Simulation summary

clean TiN(100), surface Ti atom (bonded to 4 N, and to N of the adsorbate; 0.2 Å below the adsorbate-free surface's top heavy atom; one of 2 alike) beside adsorbed atomic N, coverage 0.86 per nm² by RPBE ΔSCF on r2SCAN+rVV10 geometries (remark: its lab check passed, but had no case like this; its calibration, in a metal, may not carry over; a bond of the surface opens) => Ti 2p3/2 BE (vs. EF, one-point calibration to experiment) 454.65 eV
cassiterite (SnO2), vanadium-on-tin substitution, charge +1, no free-carrier scattering, 1e20 defects/cm³, averaged over directions by HSE06 (partly with r2SCAN force constants) + T-matrix and Boltzmann transport (remark: the same calculation in r2SCAN missed its lab check on dopants that give free carriers; the change in the bonds probably reaches beyond the atoms calculated; rough, as an atom is too loosely held to be harmonic) => κL (300 K, defect mass perturbation only) 42.9 W/mK
polar orthorhombic (Pca21) Hf0.75Zr0.25O2 with uncompensated vacancies on 4.69% of the O sites, stress-free, one quasi-random Hf24Zr8O61 cell by HSE06 hybrid DFT (remark: not checked against measurements) => unit-cell edge length a 5.244 Å, unit-cell edge b 5.037 Å, unit-cell parameter c 5.051 Å
OH-covered a-InGaZnO4 with 6.9 OH nm⁻², reaction O-H* + SiMe3(NMe2) → O-SiMe3* + HNMe2 (first ligand exchange), 1.16 nm² cell by r2SCAN+rVV10 (remark: one patch of a glass that a learned potential made) => ZPE(TS) − ZPE(adsorbed state) 0.03 eV, ΔE_ZPE of the TS with respect to the separated reactants 0.03 eV, ZPE correction to the adsorption energy of the unreacted adsorbed state 0.00 eV, zero-point energy correction to the reaction energy from the separated reactants to the separated products 0.05 eV
amorphous SiO2 with 4.1 OH per nm², reaction O-H* + Ru(tmm)(CO)3 → O-Ru(CO)3(tmm·H)* (Ru(tmm)(CO)3 = tricarbonyl(trimethylenemethane)ruthenium) at a full inhibitor layer of acetic acid (bound by AcOH + OH* → C2H3O2* + H2O; 3.4 per nm²), less one molecule per cell,, 1.45 nm² cell by r2SCAN+rVV10 (remark: not checked against measurements; one patch of a glass that a learned potential made; the slab has a lower form) => transition-state energy relative to the separated reactants 0.79 eV, activation barrier relative to the adsorbed state 1.44 eV, inhibitor-induced shift in transition-state energy (inhibited minus uninhibited surface, each at its best site) 0.63 eV, ΔE, separated reactants → adsorbed products -0.44 eV
Bi adatom on substrate-free graphene with a V2 (divacancy) defect by r2SCAN+rVV10 (remark: this method missed its lab check) => binding energy at the most stable site, relative to the free atom (positive = bound) 3.17 eV, transition-state energy relative to the isolated atom, for passage through the sheet -0.65 eV, relative energy of the deepest site (zero: Bi atom in its bulk) -0.62 eV, energy of the penetration transition state referenced to bulk Bi 1.89 eV, energy of the lowest-energy site referenced to the adatom on the pristine sheet -2.99 eV, relative energy of the pass-through transition state (zero: adatom on pristine sheet) -0.48 eV
gaseous AsClBr2, name: dibromochloroarsine by ωB97X-D3(BJ) => As-Cl internuclear distance 2.158 Å, As–Br interatomic distance (central atom to ligand) 2.313 Å, bromine–arsenic–bromine angle 99 degrees, bromine–arsenic–chlorine angle 99 degrees
diamond cubic Si [Fd-3m], interstitial carbon atom neighboring germanium on a lattice site (C_i–Ge_Si), charge +1, spin 1/2, about Cs symmetry, nucleus: Si with 4 Si at 2.34 to 2.36 Å, 3.31 Å from the atom with the most spin, mean of 2 alike by PBEsol on HSE06 geometries (remark: sensitive to the k-mesh; rough, as it's sensitive to the k-mesh; the isotropic part lacks core polarization) => isotropic hyperfine interaction with the ²⁹Si nucleus -11.4 MHz, b(²⁹Si) (A∥ = a + 2b) -3.41 MHz
amorphous Ga-Zn oxide (Ga:Zn = 2:1), Ga atom (bonded to 4 O at 1.82 to 1.89 Å), defect-free, quenched sample 1 by r2SCAN with semicore states (remark: such values missed their lab check; a learned potential made the glass; the sign means little, as η is near 1) => ⁷¹Ga C_Q 16.9 MHz
V_O defect in the interface region of a-HfO2 on a-InGaZn4O7, 4.0 Å into the amorphous InGaZn4O7 from interface 1, at a site bonded to 1 In + 3 Zn by TASK (remark: one site in one model; a metastable level in HSE06; the glass itself may hold the carrier; a nearby site is lower; a lower state of another sort isn't counted; not converged with the cell's size; a lower structure may be missing; the same calculation in HSE06 missed its lab check) => trap energy ET − EV for the +2/+1 transition, with respect to the a-InGaZn4O7 valence band 2.00 eV
clean RuAl(110), surface Al atom (bonded to 6 Ru and 4 Al, and to Cl and Nb of the adsorbate; level with the adsorbate-free surface's top heavy atom) beside reacted NbCl5 (split into Cl3Nb (on Al and Ru) and 2 × Cl (on Al and Ru)), coverage 1.00 per nm² by PBEsol ΔSCF on r2SCAN+rVV10 geometries (remark: its lab check passed, but had no case like this; its calibration, in a metal, may not carry over; other products may be lower) => Al 2p3/2 BE (vs. EF, one-point calibration to experiment) 72.47 eV
4H-SiC [P63mc], carbon vacancy neighboring a germanium-on-silicon substitution (VC–GeSi), 4H polytype, charge -1, spin 1/2, on the hexagonal site of C and the hexagonal site of Si, about C1 symmetry, nucleus: Si with 3 C at 1.91 to 2.02 Å and 1 Si at 2.56 Å, 2.96 Å from the atom with the most spin by DD-PBE0 on HSE06 geometries => net spin within the atom's Voronoi cell 0.075 electrons
amorphous In-Ga-O with In:Ga = 1:1, In atom (bonded to 6 O; 2.69 Å from the defect) at interstitial H (charge -1; as a hydroxyl; nearest metals In at 2.7 Å, In at 2.7 Å, Ga at 2.9 Å, In at 3.0 Å and In at 3.0 Å) by r2SCAN meta-GGA (remark: not checked against measurements; a learned potential made the glass; metals trap two of the electrons, and in HSE06 such forms are almost never as stable as charge +1; without the cell's charged background, about 0.2 eV higher per unit of positive charge; with the core hole its sign may differ) => initial-state chemical shift of the In 1s binding energy from its mean in the defect-free film -0.24 eV, In 1s binding energy shift in the initial-state approximation, relative to the same atom without the defect -0.01 eV
cubic In2O3, indium vacancy neighboring a zirconium-on-indium substitution (VIn–ZrIn), charge -2, on the In site with 6 O at 2.18 Å and the In site with 6 O at 2.13 to 2.23 Å, atom: O with 3 In at 2.04 to 2.13 Å, 2.5 Å from the defect by r2SCAN meta-GGA => ground-state Bader charge of O -1.25 e, Δq_Bader(O) relative to the pristine bulk 0.04 e
H_i in a-In-Ga-Zn-O (In:Ga:Zn = 2:2:1), charge -1, with H bonded to In at 1.82 Å, In at 2.06 Å, and 2.54 Å from the nearest O by r2SCAN meta-GGA (remark: a learned potential made the glass; this method's wavenumbers just missed their lab check) => highest harmonic vibrational frequency of H 1458 cm⁻¹, QTAIM charge of H -0.40 e
ordered Hf0.5Zr0.5O2 [Pc], interstitial hydrogen atom neighboring a scandium-on-hafnium substitution (H_i–Sc_Hf), polar orthorhombic phase, Hf and Zr in alternate (001) planes, charge 0, C1 symmetry, local vibrational mode: the highest of 3, mainly a stretch of O-H by r2SCAN meta-GGA => harmonic wavenumber 3618 cm⁻¹, harmonic wavenumber with deuterium substituted for the hydrogen atom of the defect 2630 cm⁻¹, harmonic LVM frequency with one ¹⁶O located 0.97 Å from the defect H replaced by ¹⁸O 3607 cm⁻¹
the reaction cyclo[CCCH2CH2CCHCH2CH2]* + O* → cyclo[CCCH2CH2CHCCH2CH]* + OH* on Ir(211) by rev-vdW-DF2 (remark: this method missed its lab check; the barrier may be too low, as DFT didn't follow the whole path) => ETS − EIS, with the reactants adsorbed separately as the initial state 2.23 eV
CoSi2 [Fm-3m], random substitution of silicon by germanium, 12.1 per 100 lattice sites, or 18% of the Si sites, atoms at rest, averaged over directions by PBEsol + Kubo-Greenwood (remark: not checked against measurements; the extrapolation to zero broadening is over 20% unsure; may be somewhat high, as the method gives the perfect crystal a resistivity too) => residual resistivity ρ0 2.5 micro-ohm cm, ρ_res/c (c = defect concentration) 0.21 μΩ cm per % of sites
body-centered cubic Mo, He_i migration, path: the lowest for long-range travel by RPBE (remark: the same calculation in PBEsol missed its lab check) => lowest principal value of the elastic dipole difference, saddle point minus orientation-averaged ground state (positive = expansive) -1.1 eV, second-largest eigenvalue of the migration dipole tensor P_sad − ⟨Pgs⟩, ground state averaged over its orientations, positive sign for dilation 1.1 eV, maximum eigenvalue of the elastic dipole difference P_saddle − ⟨Pgs⟩, with ⟨ ⟩ the average over orientations (positive = expansive) 1.2 eV
aqueous-phase Si–N bond cleavage by H2O in the silicon nitride model cluster Si(OH)3-NHSiF3, 3 further explicit waters, in pure water, associative path by ωB97M-V/C-PCM//B3LYP-D4 (remark: this method missed its lab check; in ωB97M-V/SMD it lies below a neighboring minimum, so is no barrier from that side) => ΔG‡(TS1) relative to separated reactants (Si–O formation + 2 H transfers, 25 °C) 88.2 kJ mol⁻¹
AbA/CaC/AbA-stacked 3-layer MoS2, sites lettered from the bottom, anions in capitals by HSE06 on r2SCAN+rVV10 geometries (remark: not checked against measurements) => layer 2 character of the conduction-band minimum (bottom layer = 1) 100 %, layer 3 character of the conduction-band minimum (bottom layer = 1) 0.00 %
free-standing monolayer TiS3 by HSE06 hybrid DFT => calculated bandgap energy (Eg) 1.09 eV
isolated neutral S–Co atom pair, lowest electronic state found, relative to the separate atoms by scalar-relativistic PBE0 (remark: not checked against measurements) => interaction energy ΔE_int at 0.5 Å 835.0 eV, interaction energy ΔE_int at 0.6 Å 482.2 eV, interaction energy ΔE_int at 0.7 Å 274.3 eV, interaction energy ΔE_int at 0.8 Å 153.7 eV, interaction energy ΔE_int at 0.9 Å 89.19 eV, interaction energy ΔE_int at 1 Å 53.78 eV
gas-phase ion-pair formation e⁻ + Co(acac)3 → Co(acac)2⁺ + acac⁻ + e⁻, acac: acetylacetonato by B2GP-PLYP-D3(BJ)//ωB97X-D3(BJ) (remark: not checked against measurements) => thermodynamic threshold (T = 0 K) 6.65 eV
the gas-phase ion-pair formation e⁻ + ScF2 → ScF⁺ + F⁻ + e⁻ by B2GP-PLYP-D3(BJ)//ωB97X-D3(BJ) (remark: not checked against measurements) => thermodynamic threshold (T = 0 K) 9.71 eV
the gas-phase reaction Al(SiCl3)Cl2 → AlCl2 + SiCl3 by CCSD(T)//PBE0-D3(BJ) (remark: not checked against measurements) => ΔH_diss(298 K) of the bond 293.9 kJ mol⁻¹
gas-phase dissociation SnCl(OEt)⁻ → Sn(OEt) + Cl⁻ by ωB97M-V//ωB97X-D3(BJ) (remark: not checked against measurements) => dissociation energy (T = 0 K) 1.68 eV
amorphous In-Ga-O with In:Ga = 3:1, In atom (neighbours O at 2.09, 2.14, 2.14, 2.18, 2.19 and 2.47 Å; nearest metal In at 3.24 Å; 4.74 Å from the defect) at an O vacancy holding one H (charge 0; as H on metal; the missing O was bonded to 2 In and 1 Ga; nearest metals In at 2.0 Å, In at 2.1 Å, In at 3.4 Å, In at 3.5 Å and In at 3.7 Å) by HSE06 on r2SCAN geometries (remark: not checked against measurements; a learned potential made the glass; this method's Ga and In couplings were 30 to 70% too small in two measured radicals; the isotropic part lacks core polarization; this form is never the stable one in HSE06) => ¹¹⁵In Fermi contact hyperfine coupling 48.5 MHz, A_min(¹¹⁵In) (hyperfine principal value of smallest magnitude) 45.3 MHz, second-strongest principal hyperfine coupling to the indium-115 nucleus 45.9 MHz, largest-magnitude principal value of the ¹¹⁵In hyperfine tensor 54.2 MHz
a 6-atom Rh cluster on bare α-Al2O3(0001), unreacted with the surface by rev-vdW-DF2 (remark: the same calculation in r2SCAN+rVV10 missed its lab check; the flat form isn't level) => energy of the heaped or upright form less the flat-lying form 0.20 eV
the gas-phase dissociation Rh(hfac)(cod) → Rh(cod) + hfac, cod: 1,5-cyclooctadiene, hfac: hexafluoroacetylacetonato by r2SCAN-D4//ωB97X-D3(BJ) (remark: not checked against measurements) => bond cleavage energy at 0 K 4.84 eV
amorphous In-Ga-O with In:Ga = 1:2, Ga atom (bonded to 5 O; 2.33 Å from the defect) at interstitial H (charge -1; as a hydroxyl; nearest metals Ga at 2.3 Å, Ga at 2.6 Å, Ga at 2.7 Å, In at 2.8 Å and Ga at 3.1 Å) by r2SCAN meta-GGA (remark: not checked against measurements; a learned potential made the glass; metals trap two of the electrons, and in HSE06 such forms are almost never as stable as charge +1; includes a lasting rearrangement of the glass; without the cell's charged background, about 0.2 eV higher per unit of positive charge; with the core hole its sign may differ) => initial-state chemical shift of the Ga 1s binding energy from its mean in the defect-free film 0.19 eV, Ga 1s binding energy shift in the initial-state approximation, relative to the same atom without the defect -0.18 eV
the reaction cyclo[C(CHC)CCHCHCH]* + O* → cyclo[C(CHC)CCCHCH]* + OH* on Ru(0001) by rev-vdW-DF2 (remark: this method missed its lab check) => ETS − EIS, with the reactants adsorbed separately as the initial state 1.70 eV